Calculations on N on Se's site at the Zn core of the 30° Shockley partial in ZnSe [F-43m] (Burgers vector 1/6⟨112⟩, line along ⟨110⟩, glide plane (111), core structure: glide set, unreconstructed, one defect per 16.0 Å of line) with DFT-r2SCAN yield a d_NN(N) at the dislocation core, q = -1 of 1.90 Å, a net atomic charge of N at the dislocation core from Löwdin population analysis, charge state -1 of -1.63 e, a lowest-energy site to core center distance (q = -1) of 2.5 Å and an excess Voronoi volume, in the undecorated dislocation core, of the lowest-energy site for defect charge -1 of -1.7 %.